DFT results

* isolated slab with 6 metal-atom layers built from bulk ferroelectric Pca21 ZrO<sub>2</sub> in the (001) orientation, polar axis c, 1×2 cell, with 2 × (OH⁻ added on the positive face and H⁺ added on the negative face), doped with 2 Dy for Zr and 1 O vacancy per 53 Å² cell, dopants in the outermost cation layer at the polarization's positive face: r2SCAN on r2SCAN+rVV10 geometries (remark: not checked against measurements; includes a lasting rearrangement of the host) incorporation energy per Dy dopant from C-type Dy<sub>2</sub>O<sub>3</sub>, with monoclinic ZrO<sub>2</sub> as by-product -0.216 eV per Dy
* isolated slab with 6 metal-atom layers built from bulk ferroelectric Pca21 Hf<sub>0.5</sub>Zr<sub>0.5</sub>O<sub>2</sub> in the (001) orientation, polar axis c, Hf and Zr in alternate planes, 1×2 cell, with 2 × (OH⁻ added on the positive face and H⁺ added on the negative face), doped with 2 Dy for Hf and 1 O vacancy per 53 Å² cell, dopants in the outermost cation layer at the polarization's positive face: one-shot HSE06 on r2SCAN+rVV10 orbitals and geometries (remark: not checked against measurements; includes a lasting rearrangement of the host) incorporation energy per Dy dopant from C-type Dy<sub>2</sub>O<sub>3</sub>, with monoclinic HfO<sub>2</sub> as by-product -0.248 eV per Dy